DFT results

CuAu-ordered InGaSb₂ (No. 115)
functional: r²SCAN
remark: doubtful: it includes the strain energy of another functional's geometry
InSb–GaSb mixing energy (F4̄3m endmembers as reference): 17.85 meV/atom